Simulation summary

compound; space group; system; functional; remark; result
ScNbSi2; Pmc21; -; DFT (LDA); -; density of states within about 0.2 eV of the Fermi energy 0.269 states/eV per atom
PtTe2; P-3m1; (10-10) surface, 14.0 Å film; AM05; -; density of states within about 0.2 eV of the Fermi energy 0.398 states/eV per atom
rutile VO2; P42/mnm; (001) surface, 4.1 Å film; DFT (LDA); -; density of states within about 0.2 eV of the Fermi energy 0.630 states/eV per atom
W2Ta; P-3m1; (10-10) surface, t_film = 15.8 Å; WC; -; density of states within about 0.2 eV of the Fermi energy 0.698 states/eV per atom
CrNiTe2; Imm2; -; DFT-PBEsol; -; "density of states within about 0.2 eV of the Fermi energy 0.761 states/eV per atom; near-E_F spin polarization 12.42 %; largest on-site spin moment 3.396 μ_B"
TiPdSi2; Pmc21; (010) surface, t_film = 9.5 Å; DFT-PBEsol; -; density of states within about 0.2 eV of the Fermi energy 0.551 states/eV per atom
LaCuAl3; I4mm; -; PBE+D3(BJ); -; density of states within about 0.2 eV of the Fermi energy 0.268 states/eV per atom
Ti4C3N; R-3m; (11-20) surface, t_film = 4.5 Å; BLYP; -; density of states within about 0.2 eV of the Fermi energy 0.505 states/eV per atom
CsCl-type MgAg; -; (110) surface, t_film = 11.6 Å; DFT (LDA); -; density of states within about 0.2 eV of the Fermi energy 0.343 states/eV per atom
Pt3Au2Cu; C2/m; (100) surface, t_film = 12.9 Å; DFT-PBE; doubtful; density of states within about 0.2 eV of the Fermi energy 0.639 states/eV per atom
WNb; -; (100) film, about 10 Å thick, with Ta for the outermost Nb; DFT (LDA); -; density of states within about 0.2 eV of the Fermi energy 1.199 states/eV per atom
Ta3Ge4Si2; C222; (001) surface, t_film = 6.7 Å; DFT-PBEsol; -; density of states within about 0.2 eV of the Fermi energy 0.985 states/eV per atom
TaMo; -; (010)-cut slab, ~9 Å slab cut parallel to {110} of the cubic parent structure, with Nb occupying the outermost Ta sites; DFT-PBEsol; -; density of states within about 0.2 eV of the Fermi energy 0.848 states/eV per atom
TaGe2; -; (0001) film, about 9 Å thick; DFT-PBEsol; -; density of states within about 0.2 eV of the Fermi energy 0.683 states/eV per atom
CoNiAl2; P21; (001) surface, 9.1 Å film; DFT-r2SCAN; -; density of states within about 0.2 eV of the Fermi energy 0.568 states/eV per atom
CsCl-type ruthenium monosilicide; Pm-3m; (110) surface, t_film = 10.4 Å; DFT-PBEsol; -; density of states within about 0.2 eV of the Fermi energy 0.362 states/eV per atom
L12 TaCo3; Pm-3m; -; DFT-r2SCAN; -; "density of states within about 0.2 eV of the Fermi energy 0.681 states/eV per atom; average v_F 3.090 10⁵ m/s"
LiTiO2; I41/amd; (001) surface, 4.2 Å film; r2SCAN+rVV10; -; density of states within about 0.2 eV of the Fermi energy 0.319 states/eV per atom
Ru3Ga; P63/mmc; (0001) surface, 6.5 Å film; DFT (LDA); -; density of states within about 0.2 eV of the Fermi energy 1.267 states/eV per atom
AuCu3-type YIn3; Pm-3m; (111) surface, t_film = 5.3 Å; DFT-PBEsol; doubtful; density of states within about 0.2 eV of the Fermi energy 0.716 states/eV per atom
In4GaAs2Bi3; I-4m2; -; DFT (LDA); doubtful; density of states within about 0.2 eV of the Fermi energy 0.138 states/eV per atom
Mn2SbBi; P-6m2; (11-20) surface, t_film = 4.2 Å; PW91; -; "density of states within about 0.2 eV of the Fermi energy 0.678 states/eV per atom; near-E_F spin polarization 3.35 %; largest on-site spin moment 3.391 μ_B"
CoAg; R-3m; (10-10) surface, t_film = 3.9 Å; DFT-PBEsol; -; "density of states within about 0.2 eV of the Fermi energy 1.655 states/eV per atom; near-E_F spin polarization -81.36 %; largest on-site spin moment 1.909 μ_B"
ThCr2Si2-type SrCo2P2; I4/mmm; (101) surface, 3.5 Å film; DFT-PBEsol; doubtful; "density of states within about 0.2 eV of the Fermi energy 0.709 states/eV per atom; near-E_F spin polarization -43.92 %"
Ti3MoN2; Imm2; -; DFT (LDA); -; density of states within about 0.2 eV of the Fermi energy 0.721 states/eV per atom
SrPtIn2; Cmcm; (001) surface, t_film = 4.0 Å; DFT-PBEsol; doubtful; density of states within about 0.2 eV of the Fermi energy 1.131 states/eV per atom
HfGa; P-6m2; -; DFT-PBEsol; -; "density of states within about 0.2 eV of the Fermi energy 1.052 states/eV per atom; average v_F 3.936 10⁵ m/s"
FeSi-type rhenium monosilicide; -; (001) surface, t_film = 7.1 Å; DFT-PBEsol; -; density of states within about 0.2 eV of the Fermi energy 0.741 states/eV per atom
Nb; -; (110) film, about 9 Å thick, with Ti for the outermost Nb; DFT-PBEsol; -; "density of states within about 0.2 eV of the Fermi energy 1.811 states/eV per atom; near-E_F spin polarization 11.04 %; largest on-site spin moment 0.512 μ_B"
Pb (metallic lead); -; (0001)-cut slab, ca. 15 Å thick, outermost lead exchanged for germanium; DFT-PBEsol; -; density of states within about 0.2 eV of the Fermi energy 0.564 states/eV per atom
MoP2 (molybdenum diphosphide); C2/m; (100) surface, t_film = 14.7 Å; DFT (LDA); -; density of states within about 0.2 eV of the Fermi energy 0.344 states/eV per atom
TaWMo; P3m1; -; rev-vdW-DF2; -; "density of states within about 0.2 eV of the Fermi energy 0.478 states/eV per atom; average v_F 7.180 10⁵ m/s"